DFT results

Task: estimate the HISS result for NbCr3C4 [Pm-3m] (remark: doubtful: the cell and its end members may not have kept one structure).
Answer: energy of mixing ΔE_mix (reference states: NbC and CrC, both in space group Fm-3m) -37.09 meV per atom